Simulation summary

## Hg2ZnSTe2 in P3m1
DFT-PBE results
remark: without LO-TO splitting
maximum zone-center phonon frequency (no LO-TO splitting): 237 cm^-1

## Si₃C in No. 160, -1% uniaxial strain along [0001]
DFT-PBEsol results
remark: doubtful: the k-mesh, or the interpolation on it, may be too coarse; without LO-TO splitting
maximum zone-center phonon frequency (no LO-TO splitting): 716 cm^-1

## rock salt InTe, at 2 GPa
DFT (LDA) results
remark: without LO-TO splitting
maximum zone-center phonon frequency (no LO-TO splitting): 103 cm^-1

## In₄Al₂As₅Sb in No. 1
PET-OMat-S+D3(BJ) (machine-learned potential) results
remark: without LO-TO splitting
maximum zone-center phonon frequency (no LO-TO splitting): 325 cm^-1

## InBN₂ in No. 156, at 4 GPa
DFT-PBEsol results
remark: without LO-TO splitting
maximum zone-center phonon frequency (no LO-TO splitting): 1153 cm^-1

## WN in No. 186, -3.6% biaxial strain in the (0001) plane
DFT-PBE results
remark: without LO-TO splitting
maximum zone-center phonon frequency (no LO-TO splitting): 738 cm^-1

## AlBN₂ in No. 187
PET-MAD-S 1.6+D3(BJ) (machine-learned potential) results
remark: without LO-TO splitting
maximum zone-center phonon frequency (no LO-TO splitting): 1255 cm^-1

## ordered MgS₀.₂Se₀.₈ in No. 119
PET-OMAD-S (machine-learned potential) results
remark: without LO-TO splitting
maximum zone-center phonon frequency (no LO-TO splitting): 349 cm^-1

## ordered AlAs₀.₇₅Sb₀.₂₅ in No. 25
DFT-PBEsol results
remark: without LO-TO splitting
maximum zone-center phonon frequency (no LO-TO splitting): 370 cm^-1

## zinc blende Sn₀.₅Ge₀.₅
DFT-PBEsol results
remark: without LO-TO splitting
maximum zone-center phonon frequency (no LO-TO splitting): 229 cm^-1

## In2SeS, sheet
PET-MAD-S 1.6 (machine-learned potential) results
remark: without LO-TO splitting
maximum zone-center phonon frequency (no LO-TO splitting): 280 cm^-1

## Pb₄C₃Ge in No. 215
PBE+D3(BJ) results
remark: without LO-TO splitting
maximum zone-center phonon frequency (no LO-TO splitting): 446 cm^-1

## ScNbSe4 in P-6m2
PBE+D3(BJ) results
remark: without LO-TO splitting
maximum zone-center phonon frequency (no LO-TO splitting): 280 cm^-1

## ordered Cd₀.₅Zn₀.₅Se₀.₅Te₀.₅ in No. 156
SevenNet-l3i5 (machine-learned potential) results
remark: without LO-TO splitting
maximum zone-center phonon frequency (no LO-TO splitting): 175 cm^-1

## Rb₂PdTe₂ in No. 71, +1.5% biaxial strain in the (001) plane
PET-OMat-S (machine-learned potential) results
remark: without LO-TO splitting
maximum zone-center phonon frequency (no LO-TO splitting): 182 cm^-1

## InAl₂NAs₂ in No. 44
PET-OMat-S (machine-learned potential) results
remark: without LO-TO splitting
maximum zone-center phonon frequency (no LO-TO splitting): 442 cm^-1

## ordered Ta₀.₅Nb₀.₅C in No. 123
PET-MAD-S 1.6 (machine-learned potential) results
remark: without LO-TO splitting
maximum zone-center phonon frequency (no LO-TO splitting): 515 cm^-1

## HfZrVGeO8 in I-4
MACE-MPA-0 (machine-learned potential) results
remark: without LO-TO splitting
maximum zone-center phonon frequency (no LO-TO splitting): 742 cm^-1

## VSi in No. 65
DFT-PBE results
remark: without LO-TO splitting
maximum zone-center phonon frequency (no LO-TO splitting): 418 cm^-1

## Sn₂CO₂, 2D slab, +6% biaxial strain in its plane
DFT (r2SCAN) results
remark: without LO-TO splitting
maximum zone-center phonon frequency (no LO-TO splitting): 649 cm^-1

## PtPdSi in No. 216, +1.5% uniaxial strain along [001]
rev-vdW-DF2 results
remark: without LO-TO splitting
maximum zone-center phonon frequency (no LO-TO splitting): 328 cm^-1

## PbSeO3 in P21/m
r²SCAN+rVV10 results
remark: without LO-TO splitting
maximum zone-center phonon frequency (no LO-TO splitting): 794 cm^-1

## NbWS₂Se₂ in No. 156
GFN1-xTB (tight binding) results
remark: without LO-TO splitting
maximum zone-center phonon frequency (no LO-TO splitting): 402 cm^-1

## Zn2SSe in P3m1
SevenNet-0 (machine-learned potential) results
remark: without LO-TO splitting
maximum zone-center phonon frequency (no LO-TO splitting): 261 cm^-1

## Cd2BiBr in P3m1
SevenNet-0 (machine-learned potential) results
remark: without LO-TO splitting
maximum zone-center phonon frequency (no LO-TO splitting): 153 cm^-1

## ordered Ge₀.₅Si₀.₅CrTe₃ in No. 146
rVV10 results
remark: without LO-TO splitting
maximum zone-center phonon frequency (no LO-TO splitting): 381 cm^-1

## ordered LiTa₀.₅Nb₀.₅O₃ in No. 148
MACE-MPA-0 (machine-learned potential) results
remark: without LO-TO splitting
maximum zone-center phonon frequency (no LO-TO splitting): 883 cm^-1

## half-Heusler TiNiSi, -1.2% biaxial strain in the (110) plane
PET-MAD-S 1.6 (machine-learned potential) results
remark: without LO-TO splitting
maximum zone-center phonon frequency (no LO-TO splitting): 377 cm^-1

## B2 CoAl in No. 221
DFT-PBEsol results
remark: without LO-TO splitting
maximum zone-center phonon frequency (no LO-TO splitting): 342 cm^-1

## SnSi7 in P-43m, +0.5% uniaxial strain along [110]
PET-OMat-S (machine-learned potential) results
remark: without LO-TO splitting
maximum zone-center phonon frequency (no LO-TO splitting): 474 cm^-1

## ordered Cd₀.₅Zn₀.₅F₂ in No. 65, -2% uniaxial strain along [100]
DFT-PBEsol results
remark: without LO-TO splitting
maximum zone-center phonon frequency (no LO-TO splitting): 495 cm^-1

## BiSbSe₂Te, 2D slab
DFT (r2SCAN) results
remark: without LO-TO splitting
maximum zone-center phonon frequency (no LO-TO splitting): 188 cm^-1